Calculated properties

Q: What does r2SCAN+rVV10 give for the etch step (*O)3Si(OSi(CH3)3) + HF(g) + HF(g) → (*O)3SiF + HF(g) + Si(CH3)3(OH)(g) (HF replacing OSi(CH3)3, with a second HF as the proton's relay) on amorphous SiO2 with 2.1 OSiMe3 and 2.1 OH per nm² (at the Si that starts bonded to O at 1.59, O at 1.61, O at 1.65 and O at 1.65 Å, whose 1.59 Å bond breaks, 1.45 nm² cell) (remark: one patch of a glass that a learned potential made; one site of one small amorphous model; the product has a lower form)?
A: The new Si-F bond length in the product is 1.57 angstrom.

Q: What does r2SCAN+rVV10 give for the etch step (*N)(*O)2Si(NH2) + HF(g) → (*N)(*O)2SiF + NH3(g) (HF replacing NH2, with a neighbouring group of the surface as the proton's relay) on Si<sub>2</sub>N<sub>2</sub>O (amorphous, surface groups per nm²: 1.7 NH<sub>2</sub>, 3.4 OH, 3.4 NH) (cleavage of the 1.71 Å bond of the Si initially coordinated by O at 1.63 and 1.64 Å and N at 1.71 and 1.72 Å, cell area 1.18 nm²) (remark: its edge-sharing tetrahedra may be unusually reactive; one patch of a glass that a learned potential made; one site of one small amorphous model; the surface is metastable, as it has a lower form)?
A: The new Si-F bond length in the product is 1.59 angstrom and the new N-H bond length in the product is 1.01 angstrom.